| crystal | space group | system | functional | remark | DOS within ~0.4 eV of E_F [states/eV per atom] |
|---|---|---|---|---|---|
| alpha′-InAg3 | Pm-3m | Bi dopant on an In site, 1 in 8 | DFT-r2SCAN | doubtful | 0.316 |
| Ni5S7O | Cm | - | DFT-HSE06 | - | 0.345 |